DFT results

With transition-state theory on optB88-vdW//r2SCAN+rVV10, we obtain for the reaction Hf(MeCp)2Me(OMe) → Hf(MeCp)2(OMe)* + Me* (with one of the surface's OH pulled off it and onto the Hf in the product's settled form, so that the unit has no bond to the surface; Hf(MeCp)2Me(OMe) = methoxo(methyl)bis(methylcyclopentadienyl)hafnium) on amorphous InGaZnO4 with 6.9 OH per 100 Å² of surface (at a gas pressure of 10 Pa, in a 1.16 nm² simulation cell) (remark: r2SCAN+rVV10 missed its lab check on sticking probabilities; a product has no bond to the surface, and might desorb; one patch of a glass that a learned potential made; the product can fall back, so it assumes a further step that takes 1 s; the slab has a lower form; with estimated vibrations) a log10 of the net rate per site in s⁻¹, ignoring competing reactions (150 °C) of 4.1, a log10 of the net rate per site in s⁻¹, ignoring competing reactions (250 °C) of 3.8, a log10 of the net rate per site in s⁻¹, ignoring competing reactions (350 °C) of 2.3 and a log10 of the net rate per site in s⁻¹, ignoring competing reactions (450 °C) of -0.4.
Calculations on the reaction N-H* + HfCl4 → N-HfCl3* + HCl on NH2- and H-passivated Si(100)-(2×1) with one of each on every dimer and the NH2 groups lined up on a single side of the row (at a gas pressure of 10 Pa, in a 1.18 nm² simulation cell) with transition-state theory on ωB97M-V//r2SCAN+rVV10 (remark: r2SCAN+rVV10 missed its lab check on sticking probabilities; the adsorbed by-product has given its proton to another atom; with estimated vibrations) yield a log10 of the net rate per site in s⁻¹, ignoring competing reactions (150 °C) of -10.5, a log10 of the net rate per site in s⁻¹, ignoring competing reactions (250 °C) of -5.4, a log10 of the net rate per site in s⁻¹, ignoring competing reactions (350 °C) of -2.0 and a log10 of the net rate per site in s⁻¹, ignoring competing reactions (450 °C) of -0.4.
Calculations on the reaction O-[C3H9Si]* + GaMe3 → O-GaMe2* + [C3H9Si]Me (GaMe3 = trimethylgallium) at a full inhibitor layer of (dimethylamino)trimethylsilane (bound by SiMe3(NMe2) + H* → SiC3H9* + C2H7N; 2.8 per nm²) on amorphous SiO2 with 4.1 OH per 100 Å² of surface (at a gas pressure of 10 Pa, in a 1.45 nm² simulation cell) with transition-state theory on r2SCAN+rVV10 (remark: not checked against measurements; one patch of a glass that a learned potential made; the slab has a lower form; with estimated vibrations) yield a log10 of the net rate per site in s⁻¹, ignoring competing reactions (150 °C) of -22.5, a log10 of the net rate per site in s⁻¹, ignoring competing reactions (250 °C) of -18.8 and a log10 of the net rate per site in s⁻¹, ignoring competing reactions (350 °C) of -16.2.
With transition-state theory on optB88-vdW//r2SCAN+rVV10, we obtain for the reaction O-H* + MoCl5 → O-MoCl4* + HCl at a full inhibitor layer of trimethoxy(propyl)silane (bound by Si(nPr)(OMe)3 + H* → SiC5H13O2* + CH4O; 1.6 per nm²), less one molecule per cell, on amorphous Ta2O5 with 4.7 OH per 100 Å² of surface (at a gas pressure of 10 Pa, in a 1.27 nm² simulation cell) (remark: not checked against measurements; one patch of a glass that a learned potential made; the slab has a lower form; with estimated vibrations) a log10 of the net rate per site in s⁻¹, ignoring competing reactions (250 °C) of 4.1, a log10 of the net rate per site in s⁻¹, ignoring competing reactions (400 °C) of 4.1 and a log10 of the net rate per site in s⁻¹, ignoring competing reactions (550 °C) of 4.0.
Calculations on the reaction Ru(PhEt)(Et-chd) → Ru(PhEt)* + Et-chd (Ru(PhEt)(Et-chd) = (1-ethyl-1,4-cyclohexadiene)(ethylbenzene)ruthenium) on a-Si2N2O with NH2, OH and NH surface densities of 1.7, 3.4 and 3.4 nm⁻² (at a gas pressure of 10 Pa, in a 1.18 nm² simulation cell) with transition-state theory on rev-vdW-DF2//r2SCAN+rVV10 (remark: this method missed its lab check on sticking probabilities; a lower path may exist; an upper limit; from a constrained structure, not a true saddle; its edge-sharing tetrahedra may be unusually reactive; one patch of a glass that a learned potential made; the slab has a lower form; with estimated vibrations) yield a log10 of the net rate per site in s⁻¹, ignoring competing reactions (150 °C) of -24.6, a log10 of the net rate per site in s⁻¹, ignoring competing reactions (250 °C) of -20.3, a log10 of the net rate per site in s⁻¹, ignoring competing reactions (350 °C) of -17.4 and a log10 of the net rate per site in s⁻¹, ignoring competing reactions (450 °C) of -15.3.
With transition-state theory on r2SCAN+rVV10, we obtain for the reaction Mo(cht)(CO)3 → Mo(cht)(CO)2* + CO* (Mo(cht)(CO)3 = tricarbonyl(cycloheptatriene)molybdenum) on bare cubic TaN(100), distorted (1.54 nm² cell, gas at 10 Pa) (remark: this method missed its lab check on sticking probabilities; a structure isn't fully relaxed; its electronic state is in doubt; the adsorbed molecule has a nearly broken bond; the ideal slab's distortion is peculiar to this cell; the product can fall back, so it assumes a further step that takes 1 s; with estimated vibrations) a log10 of the net rate per site in s⁻¹, ignoring competing reactions (150 °C) of -8.0, a log10 of the net rate per site in s⁻¹, ignoring competing reactions (250 °C) of -6.5, a log10 of the net rate per site in s⁻¹, ignoring competing reactions (350 °C) of -5.4 and a log10 of the net rate per site in s⁻¹, ignoring competing reactions (450 °C) of -4.6.
Calculations on the reaction MoO2Cl2 → MoO2Cl2* (between the inhibitors) at a full inhibitor layer of butylsilane (bound by SiH3(nBu) → SiC4H11* + ½ H2; 5.6 per nm²) on bare TiN(100) slab (at a gas pressure of 10 Pa, in a 1.78 nm² simulation cell) with transition-state theory on r2SCAN+rVV10 (remark: not checked against measurements; from a constrained structure, not a true saddle; the reference layer relaxed to a lower form; the top may be a constrained point on the way into the layer; with estimated vibrations) yield a log10 of the net rate per site in s⁻¹, ignoring competing reactions (250 °C) of -27.6, a log10 of the net rate per site in s⁻¹, ignoring competing reactions (400 °C) of -21.5 and a log10 of the net rate per site in s⁻¹, ignoring competing reactions (550 °C) of -17.6.
Calculations on the reaction [C9H21NO3Si]H* + Ru(EtCp)2 → [C9H21NO3Si]Ru(EtCp)* + EtCpH (Ru(EtCp)2 = bis(ethylcyclopentadienyl)ruthenium) at a full inhibitor layer of (3-aminopropyl)triethoxysilane (bound by APTES → SiC9H22NO3* + H*; 1.7 per nm²), less one molecule per cell, on NH2/NH-terminated amorphous Si3N4 (4.3 NH2/nm², 4.3 NH/nm²) (at a gas pressure of 10 Pa, in a 1.16 nm² simulation cell) with transition-state theory on ωB97M-V//r2SCAN+rVV10 (remark: not checked against measurements; its edge-sharing tetrahedra may be unusually reactive; one patch of a glass that a learned potential made; the slab has a lower form; with estimated vibrations) yield a log10 of the net rate per site in s⁻¹, ignoring competing reactions (150 °C) of -30.9, a log10 of the net rate per site in s⁻¹, ignoring competing reactions (250 °C) of -24.4 and a log10 of the net rate per site in s⁻¹, ignoring competing reactions (350 °C) of -20.7.
With transition-state theory on r2SCAN+rVV10, we obtain for the reaction O-H* + GaMe3 → O-GaMe2* + CH4 (GaMe3 = trimethylgallium) at a full inhibitor layer of (dimethylamino)trimethylsilane (bound by SiMe3(NMe2) + H* → SiC3H9* + C2H7N; 2.5 per nm²) on amorphous HfO2 with 6.7 OH per nm² (1.19 nm² cell, gas at 10 Pa) (remark: not checked against measurements; one patch of a glass that a learned potential made; with estimated vibrations) a log10 of the net rate per site in s⁻¹, ignoring competing reactions (150 °C) of -0.8, a log10 of the net rate per site in s⁻¹, ignoring competing reactions (250 °C) of -1.3 and a log10 of the net rate per site in s⁻¹, ignoring competing reactions (350 °C) of -1.6.
Calculations on the reaction Ru(PhEt)(Et-chd) → Ru(Et-chd)* + PhEt* (Ru(PhEt)(Et-chd) = (1-ethyl-1,4-cyclohexadiene)(ethylbenzene)ruthenium) on bare Cu(111) (1.48 nm² cell, gas at 10 Pa) with transition-state theory on rev-vdW-DF2//r2SCAN+rVV10 (remark: this method missed its lab check on sticking probabilities; a by-product's leaving isn't counted; the product can fall back, so it assumes a further step that takes 1 s; the saddle may be that of another motion) yield a log10 of the net rate per site in s⁻¹, ignoring competing reactions (150 °C) of -0.9, a log10 of the net rate per site in s⁻¹, ignoring competing reactions (250 °C) of -1.9, a log10 of the net rate per site in s⁻¹, ignoring competing reactions (350 °C) of -3.5 and a log10 of the net rate per site in s⁻¹, ignoring competing reactions (450 °C) of -4.7.
Calculations on the reaction C4H9S* + H2O → BuSH + OH* at a full inhibitor layer of butanethiol (bound by BuSH + OH* → C4H9S* + H2O; 4.1 per nm²) on a-MoO3 surface (4.1 OH nm⁻²) representing the native oxide of molybdenum (at a gas pressure of 10 Pa, in a 1.46 nm² simulation cell) with transition-state theory on rev-vdW-DF2//r2SCAN+rVV10 (remark: r2SCAN+rVV10 missed its lab check on layers' densities and losses; an upper limit; from a constrained structure, not a true saddle; one patch of a glass that a learned potential made; the loss may only thin the layer; with estimated vibrations) yield a log10 of the net rate per site in s⁻¹, ignoring competing reactions (150 °C) of -8.9, a log10 of the net rate per site in s⁻¹, ignoring competing reactions (250 °C) of -6.6, a log10 of the net rate per site in s⁻¹, ignoring competing reactions (350 °C) of -5.0 and a log10 of the net rate per site in s⁻¹, ignoring competing reactions (450 °C) of -3.8.
With transition-state theory on ωB97M-V//r2SCAN+rVV10, we obtain for the reaction [C4H9O3P]H* + MoO2Cl2 → [C4H9O3P]MoO2Cl* + HCl at a full inhibitor layer of butylphosphonic acid (bound by BuPO3H2 + OH* → PC4H10O3* + H2O; 1.4 per nm²), less one molecule per cell, on a-WO3 surface (4.1 OH nm⁻²) representing the native oxide of tungsten (at a gas pressure of 10 Pa, in a 1.46 nm² simulation cell) (remark: not checked against measurements; a chelated product may be lower; a lower path may exist; from a constrained structure, not a true saddle; one patch of a glass that a learned potential made; the products lie above the transition state; the separated products may be too high; with estimated vibrations) a log10 of the net rate per site in s⁻¹, ignoring competing reactions (250 °C) of -0.3, a log10 of the net rate per site in s⁻¹, ignoring competing reactions (400 °C) of 0.1 and a log10 of the net rate per site in s⁻¹, ignoring competing reactions (550 °C) of 0.1.
With transition-state theory on r2SCAN+rVV10, we obtain for the reaction O-H* + Hf(NMe2)4 → O-Hf(NMe2)3* + HNMe2 (Hf(NMe2)4 = tetrakis(dimethylamido)hafnium) at a full inhibitor layer of aniline (bound by aniline + OH* → C6H6N* + H2O; 3.3 per nm²), less one molecule per cell, on hydroxylated hexagonal La2O3(0001) (10.0 OH/nm²) (at a gas pressure of 10 Pa, in a 1.20 nm² simulation cell) (remark: not checked against measurements; the slab has a lower form; the surface has many forms, and lower ones may exist; with estimated vibrations) a log10 of the net rate per site in s⁻¹, ignoring competing reactions (150 °C) of -8.0, a log10 of the net rate per site in s⁻¹, ignoring competing reactions (250 °C) of -7.6 and a log10 of the net rate per site in s⁻¹, ignoring competing reactions (350 °C) of -7.4.
With transition-state theory on r2SCAN+rVV10, we obtain for the reaction Hf(NMe2)4 → Hf(NMe2)3* + NMe2* (Hf(NMe2)4 = tetrakis(dimethylamido)hafnium) at a full inhibitor layer of 1-octanethiol (bound by OctSH → C8H17S* + ½ H2; 6.1 per nm²) on pristine W(110) (at a gas pressure of 10 Pa, in a 1.48 nm² simulation cell) (remark: not checked against measurements; from a constrained structure, not a true saddle; the final products' energy is unknown; the inhibitors move aside, over an unknown barrier; with estimated vibrations) a log10 of the net rate per site in s⁻¹, ignoring competing reactions (150 °C) of -176.1, a log10 of the net rate per site in s⁻¹, ignoring competing reactions (250 °C) of -143.8 and a log10 of the net rate per site in s⁻¹, ignoring competing reactions (350 °C) of -121.8.
Calculations on the reaction Ru(cymene)(chd·H)* + H2 → Ru(chd·H)(H2)* + cymene (with the co-reactant's H-H bond parted) on AlN(0001), with NH2 on three in four of the top Al atoms and NH3 on the rest, carrying the product of N-H* + Ru(cymene)(chd) → N-Ru(cymene)(chd·H)* (at a gas pressure of 10 Pa, in a 1.00 nm² simulation cell) with transition-state theory on rev-vdW-DF2//r2SCAN+rVV10 (remark: not checked against measurements; a lower path may exist; crowded by its periodic images; the ligand could probably leave far faster unaided; the polar slab has an unscreened field; the precursor's own reaction is doubtful; the reference surface relaxed to a lower form) yield a log10 of the net rate per site in s⁻¹, ignoring competing reactions (150 °C) of 3.0, a log10 of the net rate per site in s⁻¹, ignoring competing reactions (250 °C) of 3.4, a log10 of the net rate per site in s⁻¹, ignoring competing reactions (350 °C) of 3.6 and a log10 of the net rate per site in s⁻¹, ignoring competing reactions (450 °C) of 3.9.
With transition-state theory on r2SCAN+rVV10, we obtain for the reaction Ru(EtCp)2 → C14H17Ru* + H* (by C-H scission; Ru(EtCp)2 = bis(ethylcyclopentadienyl)ruthenium) at a full inhibitor layer of butyl(dimethylamino)dimethylsilane (bound by SiMe2(nBu)(NMe2) → SiC8H20N* + ½ H2; 1.9 per nm²) on pristine Ru(0001) (at a gas pressure of 10 Pa, in a 1.57 nm² simulation cell) (remark: not checked against measurements; an unconfirmed saddle; assumes that the H is carried off; the inhibitors move aside, over an unknown barrier; with estimated vibrations) a log10 of the net rate per site in s⁻¹, ignoring competing reactions (150 °C) of -0.8, a log10 of the net rate per site in s⁻¹, ignoring competing reactions (250 °C) of -1.0 and a log10 of the net rate per site in s⁻¹, ignoring competing reactions (350 °C) of -1.0.
With transition-state theory on HSE06-D3(BJ)//r2SCAN+rVV10, we obtain for the reaction O-[C6H11]* + MoCl5 → O-MoCl4* + [C6H11]Cl* at a full inhibitor layer of 3-hexyne (bound by hexyne + H* → C6H11*; 2.8 per nm²) on OH-terminated wz-CoO(0001), 5.7 bridge-bonded OH per nm², a model for cobalt's native oxide (at a gas pressure of 10 Pa, in a 1.40 nm² simulation cell) (remark: not checked against measurements; a higher saddle may lie on the way; a product has no bond to the surface, and might desorb; a surface atom is drawn up, over an unknown barrier; an unconfirmed saddle; its electronic state is in doubt; other bonds change too; the adsorbed precursor is ionized, so this holds only at about one per cell; with estimated vibrations) a log10 of the net rate per site in s⁻¹, ignoring competing reactions (250 °C) of -17.6, a log10 of the net rate per site in s⁻¹, ignoring competing reactions (400 °C) of -13.8 and a log10 of the net rate per site in s⁻¹, ignoring competing reactions (550 °C) of -11.4.
With transition-state theory on rev-vdW-DF2//r2SCAN+rVV10, we obtain for the reaction O-H* + Hf(NMe2)4 → O-Hf(NMe2)3* + HNMe2 (Hf(NMe2)4 = tetrakis(dimethylamido)hafnium) at a full inhibitor layer of butanethiol (bound by BuSH + OH* → C4H9S* + H2O; 3.8 per nm²), less one molecule per cell, on disordered RuO2/Ru(0001) with 3.8 OH nm⁻², a stand-in for ruthenium's native oxide (at a gas pressure of 10 Pa, in a 1.57 nm² simulation cell) (remark: not checked against measurements; an unconfirmed saddle; its electronic state is in doubt; one patch of a glass that a learned potential made; the reference layer relaxed to a lower form; the separated products may be too high; with estimated vibrations) a log10 of the net rate per site in s⁻¹, ignoring competing reactions (150 °C) of -9.8, a log10 of the net rate per site in s⁻¹, ignoring competing reactions (250 °C) of -8.9 and a log10 of the net rate per site in s⁻¹, ignoring competing reactions (350 °C) of -8.3.
Calculations on the reaction MoO2Br* + H2 → MoHOBr(OH)* on amorphous TiO2 with 4.1 OH per nm², carrying the product of O-H* + MoO2Br2 → O-MoO2Br* + HBr (1.46 nm² cell, gas at 10 Pa) with transition-state theory on optB88-vdW//r2SCAN+rVV10 (remark: not checked against measurements; one patch of a glass that a learned potential made; the precursor's own reaction is doubtful; the product can fall back, so it assumes a further step that takes 1 s; with estimated vibrations) yield a log10 of the net rate per site in s⁻¹, ignoring competing reactions (150 °C) of -16.8, a log10 of the net rate per site in s⁻¹, ignoring competing reactions (250 °C) of -14.1, a log10 of the net rate per site in s⁻¹, ignoring competing reactions (350 °C) of -13.8 and a log10 of the net rate per site in s⁻¹, ignoring competing reactions (450 °C) of -13.6.
With transition-state theory on optB88-vdW//r2SCAN+rVV10, we obtain for the reaction O-H* + MoF6 → O-MoF5* + HF at a full inhibitor layer of acetic acid (bound by AcOH + OH* → C2H3O2* + H2O; 5.4 per nm²) on amorphous Al2O3 with 7.2 OH per 100 Å² of surface (at a gas pressure of 10 Pa, in a 1.11 nm² simulation cell) (remark: not checked against measurements; from a constrained structure, not a true saddle; its electronic state is in doubt; one patch of a glass that a learned potential made; the constraint may raise the top; the inhibitors move aside, over an unknown barrier; the reference layer relaxed to a lower form; the slab has a lower form; the true top may be higher; with estimated vibrations) a log10 of the net rate per site in s⁻¹, ignoring competing reactions (250 °C) of -23.4, a log10 of the net rate per site in s⁻¹, ignoring competing reactions (400 °C) of -18.4 and a log10 of the net rate per site in s⁻¹, ignoring competing reactions (550 °C) of -15.1.
With transition-state theory on rev-vdW-DF2//r2SCAN+rVV10, we obtain for the reaction MoCl5 → MoCl4* + Cl* at a full inhibitor layer of butanal (bound by butanal → C4H7O* + ½ H2; 5.4 per nm²) on pristine Pt(111) (at a gas pressure of 10 Pa, in a 1.67 nm² simulation cell) (remark: not checked against measurements; a product has no bond to the surface, and might desorb; the adsorbed precursor is ionized, so this holds only at about one per cell; the inhibitors move aside, over an unknown barrier; the product can fall back, so it assumes a further step that takes 1 s; the reference layer relaxed to a lower form; with estimated vibrations) a log10 of the net rate per site in s⁻¹, ignoring competing reactions (250 °C) of -14.5, a log10 of the net rate per site in s⁻¹, ignoring competing reactions (400 °C) of -14.4 and a log10 of the net rate per site in s⁻¹, ignoring competing reactions (550 °C) of -14.2.
Calculations on the reaction RuO4 → RuO3* + O* on bare TiC(100) slab (at a gas pressure of 10 Pa, in a 1.21 nm² simulation cell) with transition-state theory on optB88-vdW//r2SCAN+rVV10 (remark: r2SCAN+rVV10 missed its lab check on sticking probabilities; a structure isn't fully relaxed; its electronic state is in doubt; with estimated vibrations) yield a log10 of the net rate per site in s⁻¹, ignoring competing reactions (150 °C) of 0.5, a log10 of the net rate per site in s⁻¹, ignoring competing reactions (250 °C) of 2.9, a log10 of the net rate per site in s⁻¹, ignoring competing reactions (350 °C) of 4.1 and a log10 of the net rate per site in s⁻¹, ignoring competing reactions (450 °C) of 4.1.
With transition-state theory on ωB97M-V//r2SCAN+rVV10, we obtain for the reaction Si-H* + SiH3Cl → Si-Cl* + SiH4 on Si0.5Ge0.5(100)-(2×1), with one H on each dimer atom (1.22 nm² cell, gas at 10 Pa) (remark: r2SCAN+rVV10 missed its lab check on sticking probabilities; one random arrangement of the alloy; with estimated vibrations) a log10 of the net rate per site in s⁻¹, ignoring competing reactions (150 °C) of -17.3, a log10 of the net rate per site in s⁻¹, ignoring competing reactions (250 °C) of -13.7, a log10 of the net rate per site in s⁻¹, ignoring competing reactions (350 °C) of -11.3 and a log10 of the net rate per site in s⁻¹, ignoring competing reactions (450 °C) of -9.5.
Calculations on the reaction [C6H5N]H* + AlCl3 → [C6H5N]AlCl2* + HCl at a full inhibitor layer of aniline (bound by aniline → C6H6N* + ½ H2; 2.6 per nm²) on pristine Mo(110) (at a gas pressure of 10 Pa, in a 1.54 nm² simulation cell) with transition-state theory on r2SCAN+rVV10 (remark: not checked against measurements; from a constrained structure, not a true saddle; the products lie above the transition state; with estimated vibrations) yield a log10 of the net rate per site in s⁻¹, ignoring competing reactions (150 °C) of -13.9, a log10 of the net rate per site in s⁻¹, ignoring competing reactions (250 °C) of -8.3 and a log10 of the net rate per site in s⁻¹, ignoring competing reactions (350 °C) of -4.6.